First-principles data

tetragonal Zr$_2$Ge$_2$SbTe (P4/nmm) by DFT-r2SCAN -> bulk modulus B$_0$ 53 GPa
V4C3S2 (P-3m1) by DFT-r2SCAN -> bulk modulus B$_0$ 74 GPa
tetragonal BeCdSn$_2$As$_4$ (I$\bar{4}$2m) by r2SCAN+rVV10 -> bulk modulus B$_0$ 65 GPa
Ca2MgCrO6 (P21/c) by r2SCAN+U -> bulk modulus B$_0$ 153 GPa
α-quartz GeO2 (P3121) by DFT (LDA) -> bulk modulus B$_0$ 41 GPa; vs expt.: bulk modulus = 35 GPa (quartz)
tetragonal Ti$_3$ZnGa$_6$Al$_2$ (P4/mmm) by DFT-r2SCAN -> bulk modulus B$_0$ 113 GPa
trigonal LiCuMgSe$_2$ (P3m1) by DFT-r2SCAN -> bulk modulus B$_0$ 63 GPa
Y5Ge4Se14 (P1) by r2SCAN+rVV10 -> bulk modulus B$_0$ 46 GPa